At the HISS level, an O vacancy capturing one H in amorphous In-Zn-O (In:Zn = 5:1) (Fermi level at E<sub>c</sub>, μ referenced to ½E[O<sub>2</sub>] and ½E[H<sub>2</sub>]) (remark: a learned potential made the glass; not checked against measurements; some of its traps are shallow in r2SCAN, and may ionise in a larger cell) shows a standard deviation of the defect formation energy across sites (q = -1) of 0.65 eV.